Calculated properties

Formula	Symmetry	Theory	Result
Al3GaP4S12Se4	P1, No. 1	PET-MAD-S 1.6+D3(BJ) (machine-learned potential)	K0 28 GPa
CsIF	I4/mmm, No. 139	mBEEF	directional harmonic mean hole mass ⟨1/mh*⟩⁻¹ 1.835 m_e